{"formula": "F₄Li₅O₂V", "sg": "P31m", "case": "no spin", "xc": "r2SCAN+U", "formation energy from the elements [eV per atom]": -2.90}
{"formula": "I₄NaO₁₂Y", "sg": "Cc", "xc": "r2SCAN+rVV10", "formation energy from the elements [eV per atom]": -1.10}
{"formula": "BaLuZn2Ge2", "sg": "P-3m1", "xc": "r2SCAN", "formation energy from the elements [eV per atom]": -0.59}
{"formula": "BiLaTe", "sg": "P4/nmm", "xc": "r2SCAN", "formation energy from the elements [eV per atom]": -1.42}